| Crystal | Symmetry | Case | measured | Method | Remark | Result |
|---|---|---|---|---|---|---|
| Ba2Cu(AsO4)2 | C2/m | - | - | r²SCAN+U | - | calculated density 4.56 g/cc; energy above the lowest-energy combination of other phases 3 meV per atom |
| HfTi2Sn intermetallic | Cmcm | - | - | r2SCAN meta-GGA | - | max. atomic moment 0.73 μB; μ0M 0.00 T; unsigned degree of spin polarisation at EF 0.00 %; E(lowest non-FM order) − E(FM) -23 meV per magnetic atom |
| Bi6MoO12 | R-3 | (14-50) surface | - | r2SCAN meta-GGA | - | ionization energy 4.8 eV |
| Li4Mn3O8 (lithium manganese oxide) | C2/m | - | - | r²SCAN+U | the magnetic order is undecided | net magnetization 0.6 μ_B/atom |
| chalcopyrite CuAlS2 | I-42d | - | refractive index 2.4 (chalcopyrite) | r²SCANh, of the electrons alone, at long wavelengths | - | birefringence δ 0.023; optical index n 2.358 |
| Cu2CdO4 (copper cadmium oxide) | I4_1/a | (211) surface | - | r²SCAN+U | may be polar | surface energy 1.4 J m⁻² |
| Ba3Lu4O9 | R3 | - | - | r²SCAN+rVV10 | - | enthalpy of formation -3.6 eV per atom |
| In3AsSe2 | I4/mmm | - | - | r²SCAN+rVV10 | - | volume 24 A^3/atom |
| LiVF3 (lithium vanadium fluoride) | R3c | - | - | r²SCAN+U | - | calculated density 3.51 g/cc; energy above the lowest-energy combination of other phases 23 meV per atom |
| Hf2ZrSnN (hafnium zirconium tin nitride) | Cmcm | - | - | Ziman's formula (on r²SCAN's electron-phonon coupling, with PBEsol's spin-orbit correction) | - | d ln ρe-ph/dT at T = 300 K (r2SCAN, SOC-corrected where applicable) 0.369 % per K |
| Ga2SiTe | I-42d | - | - | HSE06 with spin-orbit coupling where it matters, at 300 K | - | conduction-band DOS effective mass from HSE06 0.92 mₑ |
| hexagonal FeInO3 | P6_3/mmc | start: r²SCAN | - | spin-polarised G0W0 from r²SCAN | - | r²SCAN-based G₀W₀ offset of the lowest unoccupied d level above the conduction band edge 0.00 eV |
| Ag7Cd intermetallic | Fm-3m | - | - | r2SCAN meta-GGA | - | bulk modulus B0 100 GPa |
| Na4ZnTeO6 | C2 | - | - | HSE06 hybrid DFT | - | calculated band-gap energy 4.0 eV |
| Cd5OS4 | I-4 | - | - | HSE06 hybrid DFT | - | calculated direct band gap 1.75 eV |
| monoclinic Ga2O3 | - | - | bulk modulus 202 GPa (β) | r²SCAN, Reuss's bound at 300 K | - | bulk modulus (Reuss bound) at 300 K calculated with r²SCAN 176.0 GPa |
| TbDy2Ru intermetallic | Pnma | - | - | r2SCAN meta-GGA | 4f moments left out | net magnetization 0.0 μ_B/atom |
| SrCrO4 | P21/c | - | - | r²SCANh | - | net magnetization 0.0 μ_B/atom |
| HgAl2Te4 | I-4 | - | - | a fit to the RPA's screening (on r²SCAN's bands) | - | inverse screening length 1.13 Å⁻¹ |
| Ca4Bi2O | I4/mmm | - | - | HSE06 hybrid DFT | - | calculated band-gap energy 1.4 eV |
| Fe6CoAl | P4/mmm | - | - | r2SCAN meta-GGA | - | net magnetization 2.2 μ_B/atom |
| NiRu3 intermetallic | P6_3/mmc | - | - | r2SCAN meta-GGA | - | transport spin polarization (negative if minority spins dominate) 0.00 %; smallest unscreened plasma frequency for any polarisation direction 5.22 eV; maximum plasma frequency over all directions 5.39 eV; electron mean free path–resistivity product λρ_0 7.0 10⁻¹⁶ Ω m²; ρ × λ (best axis) 6.9 10⁻¹⁶ Ω m²; product of bulk resistivity and mean free path along the least favourable axis 7.0 10⁻¹⁶ Ω m² |
| Ta2O5 (tantalum oxide) | Pmmn | - | Ta2O5 (phase not stated): refractive index 2.28 (at 400 nm) | r²SCAN with independent particles and HSE06's gap, at long wavelengths | - | long-wavelength birefringence in the independent-particle approximation 0.252; long-wavelength refractive index (IPA) 2.08 |
| Gd6RuBi2 intermetallic | P-62m | (10-10) surface | - | r2SCAN meta-GGA | - | surface energy 0.8 J m⁻² |